Relaxed structures from a DFT study of the reaction Pt(CH3)3(Cp)* → Pt(CH3)2(Cp)* + CH3* on Si-terminated PtSi(011) (axes b < a < c) precovered with 5.7 Cl per nm²

They can include metastable forms and reference structures, such as a clean host or a free molecule. Learned potentials proposed many of the starting structures, and made any amorphous part.

A slab (Cl9Pt48Si48), relaxed in rev-vdW-DF2 with the first 48 atoms held:
105
Lattice="13.2958 0 0 -5.9615 11.8844 0 0 0 30" pbc="T T F"
Si 6.135 1.099 6
Si 12.101 1.52 6
Si 1.321 4.07 6
Si 7.286 4.491 6
Si -3.494 7.041 6
Si 2.472 7.462 6
Si 4.988 10.012 6
Si -2.342 10.433 6
Pt 3.877 0.831 6.859
Pt 8.06 2.352 6.859
Pt -0.938 3.802 6.859
Pt 3.245 5.323 6.859
Pt 7.544 6.773 6.859
Pt -1.569 8.294 6.859
Pt 2.729 9.744 6.859
Pt 6.912 11.265 6.859
Pt 10.164 0.376 7.21
Pt 1.167 1.826 7.21
Pt 5.35 3.347 7.21
Pt 9.648 4.797 7.21
Pt 0.535 6.318 7.21
Pt 4.834 7.768 7.21
Pt -4.279 9.289 7.21
Pt 0.019 10.739 7.21
Si 7.906 0.108 8.069
Si 10.422 2.658 8.069
Si 3.091 3.079 8.069
Si 5.607 5.629 8.069
Si -1.723 6.051 8.069
Si 0.793 8.601 8.069
Si 6.758 9.022 8.069
Si -4.021 11.572 8.069
Si 4.608 0.151 9.099
Si 7.124 2.701 9.099
Si -0.206 3.122 9.099
Si 2.31 5.672 9.099
Si 8.275 6.093 9.099
Si -2.505 8.643 9.099
Si 3.461 9.065 9.099
Si 5.977 11.615 9.099
Pt 0.567 0.984 9.958
Pt 4.866 2.433 9.958
Pt 9.049 3.955 9.958
Pt 0.051 5.405 9.958
Pt 4.234 6.926 9.958
Pt 8.533 8.376 9.958
Pt -0.58 9.897 9.958
Pt 3.719 11.347 9.958
Pt 6.938 0.468 10.262
Pt 11.182 1.976 10.29
Pt 2.126 3.43 10.259
Pt 6.362 4.928 10.276
Pt -2.674 6.412 10.258
Pt 1.544 7.901 10.307
Pt 5.788 9.386 10.263
Pt -3.264 10.867 10.27
Si 2.854 1.291 11.081
Si 8.932 1.65 11.081
Si -1.938 4.274 11.136
Si 4.117 4.618 11.07
Si 6.517 7.244 11.078
Si -0.698 7.577 11.106
Si 1.702 10.215 11.092
Si 7.782 10.566 11.08
Si 0.713 4.591 12.225
Si -0.463 1.229 12.298
Si 5.521 1.621 12.294
Si 7.974 4.162 12.27
Si 3.209 7.159 12.285
Si 9.18 7.571 12.259
Si -1.606 10.138 12.292
Si 4.38 10.555 12.286
Pt 9.943 5.308 12.895
Pt 1.534 2.39 13.046
Pt 10.51 0.985 13.078
Pt 5.665 3.933 13.07
Pt 0.869 6.863 13.134
Pt 5.198 8.344 13.063
Pt -3.959 9.879 13.057
Pt 0.397 11.304 13.052
Pt 3.561 0.42 13.176
Pt 7.827 1.891 13.166
Pt 3.014 4.872 13.154
Pt 7.214 6.368 13.169
Pt -1.786 7.89 13.159
Pt 2.434 9.337 13.178
Pt 6.677 10.818 13.172
Pt -1.201 3.449 13.282
Si 1.29 0.163 14.114
Si 3.787 2.713 14.113
Si 9.803 3.161 14.101
Si 4.953 6.106 14.112
Si 7.458 8.657 14.104
Si 0.172 9.058 14.115
Si 2.656 11.637 14.111
Si -0.49 5.426 14.521
Cl -2.064 6.501 15.549
Cl 0.895 0.366 16.129
Cl 4.1 2.477 16.138
Cl 9.306 3.399 16.093
Cl 4.537 6.307 16.123
Cl 7.83 8.38 16.118
Cl -0.16 9.349 16.132
Cl 3.025 11.38 16.125
Cl 0.608 4.763 16.16
